Computed values

* CH3CH2CH3 adsorbed on Si-terminated IrSi(011) (axes b < a < c): RPBE//rev-vdW-DF2 (remark: the same calculation in rev-vdW-DF2 missed its lab check) adsorption energy, with more negative values meaning stronger binding 0.20 eV, formation energy referenced to gas-phase CH4 and H2 1.80 eV
* the aqueous conversion of [Sr(C5H7O2)(H2O)6]⁺ (dodecahedral, singlet, ligand bound by 2 carbonyl O) to [Sr(C5H7O2)(H2O)7]⁺ (capped square antiprismatic, singlet, ligand bound by 2 carbonyl O), balanced by liquid water; ligand, in any protonation state: acetylacetonate: ωB97M-V/SMD//B3LYP-D4 with 12 explicit outer waters and a learned potential's vibrations (remark: not checked against measurements; unsure by about 10 kJ/mol) change in standard Gibbs free energy at 25 °C 1.0 kJ mol⁻¹